Simulation summary

MgLu2GeO6 (R3), on the lattice of MgIn2GeO6
functional: HSE06+BSE
refractive index at λ = 589 nm from the Bethe–Salpeter equation: 1.988

LiNaO (P4/nmm, tetragonal)
functional: G0W0+BSE
refractive index at λ = 589 nm from the Bethe–Salpeter equation: 1.863